Simulation summary

We ran DFT (r2SCAN) on Ba$_7$O$_{12}$ in Cmcm, orthorhombic and found that its mass per unit volume is 5.58 g/cm^3, its decomposition energy ΔE$_d$ (compound minus competing phases) is 10 meV atom⁻¹ and its E$_{coh}$ is 4.76 eV atom⁻¹. We ran DFT (r2SCAN) on Ni(OH)2 in Pmn21 and found that its decomposition energy ΔE$_d$ (compound minus competing phases) is 43 meV atom⁻¹. When SmSI in P2$_1$/c, monoclinic is calculated with DFT (PBE) (remark: 4f moments left out), the net magnetic moment μ is 0.00 μB/atom. We ran r2SCAN+rVV10 on TcNa$_2$I$_6$ in P$\bar{3}$1m, trigonal and found that its cell volume per atom is 37.0 A^3/atom.